First-principles data

With PBEsol, we obtain for trigonal Ta3Re7 (No. 156) a volume of 15.6 Å³ per atom.
Calculations on luzonite-type In0.75Ga0.25As (No. 215) (-4.5% uniaxial strain along [110]) with PET-OMAD-S (machine-learned potential) yield a volume of 26.3 Å³ per atom.